| formula | case | theory | remark | result |
|---|---|---|---|---|
| breaking of the Sn-O bond in a cluster model of SnO₂, Sn(OH)₃-OSn(OH)₃, by aqueous H₂O₂ along a pathway that preserves the latter's O-O bond | 3 extra explicit H2O, [etchant] = 1 M, incoming ligand coordinates to the metal first | ωB97M-V/SMD//B3LYP-D4 | this method missed its lab check; includes the metal's uptake of water; the metal may hold too few waters; forms with a further bridge, which can be much lower, were left out | G_rel of the reactant complex (RC) at 25 °C, with the infinitely separated reactants set to zero -76.6 kJ mol⁻¹; G(TS1) − G(separated reactants) for Sn–O formation at 25 °C -35.0 kJ mol⁻¹; free energy of intermediate 1 (bond not yet cleaved, new ligand other than water bound to the metal) at 25 °C with respect to the separated reactants -75.6 kJ mol⁻¹; relative free energy of the second transition structure (H transfer) at 25 °C, with the sum of the isolated reactants set to zero -50.4 kJ mol⁻¹; Gibbs energy of the 2nd intermediate with respect to the infinitely separated reactants at 25 °C (bond retained, new group other than water coordinated to the metal) -70.2 kJ mol⁻¹; Gibbs energy ΔG of the Sn–O bond-breaking transition state TS3 at 25 °C referenced to infinitely separated reactants -27.4 kJ mol⁻¹ |
| gallium zinc oxide (amorphous, 1 Ga per 2 Zn) | O atom (bonded to 2 Ga and 1 Zn; to 1 Ga and 2 Zn without the defect; 2.28 Å from the defect) at an O vacancy (charge +2; the missing O was bonded to 2 Ga and 2 Zn; nearest metals Ga at 2.1 Å, Zn at 2.4 Å, Zn at 2.8 Å, Ga at 3.0 Å and Zn at 3.4 Å) | r²SCAN | such values missed their lab check; a learned potential made the glass; includes a lasting rearrangement of the glass; the sign means little, as η is near 1 | ¹⁷O NMR quadrupolar coupling parameter C_Q -5.10 MHz; EFG tensor asymmetry 0.95 |
| pre-reaction complex of the gas-phase reaction CH₃CH₂OH + Si(OCH₃)(OSiH₃)₃ → Si(OH)(OSiH₃)₃ + CH₃CH₂OCH₃ | singlet; second reactant: a molecular model of a methoxy group; surface modeled: silica | r2SCAN-D4//ωB97X-D3(BJ) | not checked against measurements | relative enthalpy ΔH at 298 K (isolated reactants taken as zero) -30.1 kJ mol⁻¹ |
| gaseous RuCpMe⁻ | doublet, anion of: (cyclopentadienyl)(methyl)ruthenium | r2SCAN-D4//ωB97X-D3(BJ) | a ground state's spin is unsure | quartet-state electronic energy with respect to the doublet state 0.11 eV |